First-principles data

Sc2Pd2Sn (space group #166), neutral Sn vacancy, 35-atom supercell | SCAN+rVV10 | density of states within about 0.4 eV of the Fermi energy: 0.373 states/eV per atom